Computed values

According to PBEsol, the band of the Si-O stretch of OH bonded to Ga and Si (one mode per cell) at the reacting site before the step Ga-O-H* + HfCl4 → Ga-O-HfCl3* + HCl (earlier: GaMe3 binds at O-H and loses Me as CH4, then H2O replaces the grafted group's Me with OH, releasing CH4 (twice)) on low-cristobalite SiO2(101) (single-silanol coverage: 4.9 nm⁻²) (1.6 nm² supercell) (remark: another conformer than in r2SCAN+rVV10) has a mean length of the stretching bonds of 1.691 Å.